wurtzite-structure GaN with 16.7% of its cation sites occupied by Lu, (0001) film, 0% biaxial strain, one Ga40Lu8N48 SQS, single-domain | DFT (r2SCAN) (remark: not checked against measurements) | e33: 1.19 C/m² | e31: -0.48 C/m² | e15: -0.28 C/m² | effective e31 of a clamped film: -0.94 C/m²
wurtzite AlN with As on 4.17% of the anion sites, stress-free, Al48N46As2 cell, single domain | hybrid DFT (HSE06) (remark: not checked against measurements) | e33: 1.44 C/m² | e31: -0.51 C/m² | e15: -0.30 C/m² | effective e31 of a clamped film: -0.90 C/m²
polar orthorhombic HfO2 (space group Pca2_1) with 6.25% of the cations replaced by Al and 3.12% of the anions replaced by F, zero stress, single Hf30Al2O62F2 SQS, single domain, axis 1 ∥ long axis, axis 3 ∥ P (fluorite reference) | DFT (r2SCAN) (remark: not checked against measurements) | e33: -1.44 C/m² | e31: -2.48 C/m² | e32: -1.50 C/m² | e15: -0.65 C/m² | e24: 0.67 C/m²
wurtzite Al0.67Sc0.33N with 4.17% Mg and 4.17% Si on the cation sublattice, zero pressure, one Al28Sc16Si2Mg2N48 SQS, single-domain state | r²SCAN+rVV10 (remark: not checked against measurements) | e33: 2.47 C/m² | e31: -0.72 C/m² | e15: -0.26 C/m² | effective e31 of a clamped film: -2.32 C/m²